## La₃BeAlS₇ (space group P6₃)
r²SCAN results
band gap pressure coefficient: -43.7 meV/GPa
computed hydrostatic deformation potential of the gap (dE_g/dlnV): 2.52 eV
computed V(∂E_g^dir/∂V): 2.05 eV
K: 57.6 GPa

## C₈H₈N₄S (space group P1̄)
r²SCAN+rVV10 results
band gap pressure coefficient: -58.9 meV/GPa
computed hydrostatic deformation potential of the gap (dE_g/dlnV): 0.83 eV
computed V(∂E_g^dir/∂V): 0.84 eV
K: 14.0 GPa

## SnF4 (space group I4/mmm)
r²SCAN+rVV10 results
band gap pressure coefficient: 33.0 meV/GPa
computed hydrostatic deformation potential of the gap (dE_g/dlnV): -1.50 eV
computed V(∂E_g^dir/∂V): -0.88 eV
K: 45.4 GPa

## Ca₃Ti₂O₇ (space group Cmcm)
r²SCAN results
band gap pressure coefficient: 13.3 meV/GPa
computed hydrostatic deformation potential of the gap (dE_g/dlnV): -2.20 eV
computed V(∂E_g^dir/∂V): -1.63 eV
K: 165 GPa

## Mn₃Cr₃V₂O₁₆ (space group P1)
r²SCAN+U results
band gap pressure coefficient: -17.2 meV/GPa
computed hydrostatic deformation potential of the gap (dE_g/dlnV): 2.16 eV
d(log moment)/d(log volume): 0.43
K: 125 GPa

## CdP₄ (cadmium tetraphosphide) (space group P2₁/c)
r²SCAN results
band gap pressure coefficient: -65.0 meV/GPa
computed hydrostatic deformation potential of the gap (dE_g/dlnV): 4.16 eV
computed V(∂E_g^dir/∂V): 4.19 eV
K: 64.0 GPa

## LiNiAsO4 (space group Pnma)
r²SCAN+U results
band gap pressure coefficient: 1.2 meV/GPa
computed hydrostatic deformation potential of the gap (dE_g/dlnV): -0.13 eV
computed V(∂E_g^dir/∂V): 0.08 eV
d(log moment)/d(log volume): 0.03
K: 101 GPa

## CoFeCrO₄ (space group Imma)
r²SCAN+U results
band gap pressure coefficient: 0.0 meV/GPa
computed hydrostatic deformation potential of the gap (dE_g/dlnV): 0.00 eV
computed V(∂E_g^dir/∂V): -0.65 eV
d(log moment)/d(log volume): 0.22
K: 200 GPa

## Sr2Co(OH)6 (space group P21/c)
r²SCAN+U results
band gap pressure coefficient: -27.9 meV/GPa
computed hydrostatic deformation potential of the gap (dE_g/dlnV): 1.63 eV
d(log moment)/d(log volume): 0.02
K: 58.4 GPa

## C₁₃H₁₆Br₂Zr (space group P1̄)
r²SCAN+rVV10 results
band gap pressure coefficient: -73.3 meV/GPa
computed hydrostatic deformation potential of the gap (dE_g/dlnV): 0.77 eV
computed V(∂E_g^dir/∂V): 0.42 eV
K: 10.5 GPa

## SrAg₂RuF₈ (space group P2/m)
r²SCAN results
band gap pressure coefficient: -29.9 meV/GPa
computed hydrostatic deformation potential of the gap (dE_g/dlnV): 1.27 eV
computed V(∂E_g^dir/∂V): 1.22 eV
d(log moment)/d(log volume): 0.24
K: 42.7 GPa

## orthorhombic silver rhodanide
r²SCAN results
band gap pressure coefficient: 78.3 meV/GPa
computed hydrostatic deformation potential of the gap (dE_g/dlnV): -1.35 eV
computed V(∂E_g^dir/∂V): -1.35 eV
K: 17.2 GPa